We ran r2SCAN meta-GGA on Nb3TiB2Sn2 in P3m1, trigonal and found that its formation energy from the elements is -0.51 eV/atom. When Li2HgSiS2Se2 in Fmm2 is calculated with PET-OMat-S+D3(BJ) (machine-learned potential), the formation energy from the elements is -0.84 eV/atom. When Fe2Cr3S8 in R3m is calculated with GGA-PBEsol (remark: doubtful), the formation energy from the elements is -0.58 eV/atom. When RbBrF6 in R-3m, rhombohedral is calculated with DFT-LDA, the formation energy from the elements is -1.74 eV/atom. When In6Te2S in C2/m, monoclinic is calculated with GGA-PBEsol, the formation energy from the elements is -0.20 eV/atom. When Ag2In2STe3 in C2 is calculated with r2SCAN meta-GGA, the formation energy from the elements is -0.41 eV/atom. We ran MACE-MPA-0 (machine-learned potential) on KRbLa2O4 in P-6m2, hexagonal and found that its formation energy from the elements is -2.77 eV/atom. When Ag4B4TeSSe6 in P1, triclinic is calculated with GGA-PBEsol, the formation energy from the elements is -0.06 eV/atom. We ran PET-OMat-S (machine-learned potential) on TaRhNi2 in P4/mmm, tetragonal and found that its formation energy from the elements is -0.44 eV/atom. When Al4Ti3C6 in R-3m is calculated with OFR2 (remark: doubtful: it includes the strain energy of another functional's geometry), the formation energy from the elements is -0.52 eV/atom. When Pd3Al in Cmmm, orthorhombic is calculated with DFT-LDA, the formation energy from the elements is -0.60 eV/atom. When Mn2Fe2Ni3 in R3m, rhombohedral is calculated with GGA-PBEsol, the formation energy from the elements is 0.03 eV/atom.